First-principles data

GGA-PBEsol run on Sr3Ca3As4P2 (P-62m) finished: mixing energy relative to Ca3As2P and Sr3As2P in the P-62m structure = 13.25 meV atom⁻¹
BEEF-vdW run on SrCa2As2P (Amm2, no. 38) (remark: doubtful: it includes the strain energy of another functional's geometry) finished: mixing energy relative to Ca3As2P and Sr3As2P in the P-62m structure = 10.96 meV atom⁻¹